DFT results

orthorhombic Pb2Sn2SeS3 [Fmm2, no. 42] by HSE (remark: doubtful: it includes the strain energy of another functional's geometry) => excess enthalpy over a mechanical mixture of Pmm2 PbSnS2 and Pmm2 PbSnSe2 2.372 meV per atom